[HSE06 on r2SCAN geometries] amorphous InGaZnO4 of low density (5.53 g/cm³), O atom (neighbours Ga at 1.86 Å (which has 4 O), Zn at 2.03 Å (4 O), In at 2.14 Å (5 O), In at 2.38 Å (5 O); 2.5 Å from the defect) at interstitial H (charge -1; as H on metal; nearest metals In at 1.8 Å, In at 2.0 Å, In at 3.3 Å, Zn at 3.4 Å and Ga at 3.4 Å) (remark: such values missed their lab check; a learned potential made the glass; usually not the lowest form at this charge): ¹⁷O NMR quadrupolar coupling parameter C_Q = 4.02 MHz, EFG asymmetry parameter η = 0.24